DFT results

Calculations on AlCu (P-6m2, no. 187) (+2.4% biaxial strain parallel to (0001)) with vdW-DF2 yield a lowest ω_opt(Γ) (< 0 if imaginary) of 147.1 cm⁻¹.
Calculations on PdPtCo2O4 (C2/m, no. 12) with PET-OMAD-S (machine-learned potential) yield a lowest ω_opt(Γ) (< 0 if imaginary) of 123.7 cm⁻¹.
With PET-OMat-S (machine-learned potential), we obtain for RuIrSi4 (R-3m) (remark: doubtful: it relaxed to a cell whose proportions differ from the given one's by over 8%) a lowest ω_opt(Γ) (< 0 if imaginary) of 73.32 cm⁻¹.
With MACE-MPA-0 (machine-learned potential), we obtain for NiRu2Zn (P4/mmm) a lowest ω_opt(Γ) (< 0 if imaginary) of 56.47 cm⁻¹.
With SevenNet-0 (machine-learned potential), we obtain for AgNiSbCl (R3m, no. 160) (remark: doubtful: it relaxed to a cell whose proportions differ from the given one's by over 8%) a lowest ω_opt(Γ) (< 0 if imaginary) of 15.46 cm⁻¹.
Calculations on CaRuO3 (I4/mcm, no. 140) with SevenNet-l3i5 (machine-learned potential) yield a lowest ω_opt(Γ) (< 0 if imaginary) of -152.3 cm⁻¹.
With PBEsol, we obtain for ordered ZnS0.5Te0.5 (P3m1, no. 156) a lowest ω_opt(Γ) (< 0 if imaginary) of 47.88 cm⁻¹.
Calculations on ordered Sn0.125Ge0.125Si0.75 (R3m, no. 160) (+1.2% biaxial strain parallel to (0001)) with GFN1-xTB (tight binding) yield a lowest ω_opt(Γ) (< 0 if imaginary) of 64.73 cm⁻¹.
With PET-MAD-S 1.6 (machine-learned potential), we obtain for HfTa2N3 (P-3m1) a lowest ω_opt(Γ) (< 0 if imaginary) of 91.82 cm⁻¹.
Calculations on ordered Si0.75Ge0.25 (P-4m2, no. 115) with PBE yield a lowest ω_opt(Γ) (< 0 if imaginary) of 122.7 cm⁻¹.
With PET-OMAD-S (machine-learned potential), we obtain for MoP (P-6m2) a lowest ω_opt(Γ) (< 0 if imaginary) of 395.2 cm⁻¹.
With r2SCAN, we obtain for sulvanite-type Cu3TaSe4 (P-43m, no. 215) (uniaxially strained by +2.4% along [111]) a lowest ω_opt(Γ) (< 0 if imaginary) of 74.72 cm⁻¹, an average ε_∞ of 6.502, a direction-averaged n(0) of 2.550 and a n_e − n_o of 0.025.
With r2SCAN, we obtain for LaScAl2O6 (I-42m) a lowest ω_opt(Γ) (< 0 if imaginary) of -210.1 cm⁻¹.
With PET-MAD-S 1.6 (machine-learned potential), we obtain for Ta3Ti2C5 (I4/mmm) a lowest ω_opt(Γ) (< 0 if imaginary) of 79.41 cm⁻¹.
With r²SCAN+rVV10, we obtain for ordered CuS0.5Se0.5 (P-6m2, no. 187) a lowest ω_opt(Γ) (< 0 if imaginary) of 92.18 cm⁻¹.
With MACE-MPA-0 (machine-learned potential), we obtain for La2CoSnO6 (Fm-3m, no. 225) a lowest ω_opt(Γ) (< 0 if imaginary) of -261.6 cm⁻¹.